amorphous InGaZnO4 of low density (5.24 g/cm³), In atom (bonded to 4 O; to 5 O without the defect; 2.39 Å from the defect) at an O vacancy (charge +2; the missing O was bonded to 3 In and 1 Zn; nearest metals In at 2.4 Å, In at 2.6 Å, Zn at 2.8 Å, In at 3.2 Å and Zn at 3.3 Å)
functional: DFT-r2SCAN
remark: such values missed their lab check, which had only other elements; a learned potential made the glass; includes a lasting rearrangement of the glass
QCC C_Q for In-115: -266 MHz
asymmetry η_Q of the quadrupole coupling tensor: 0.73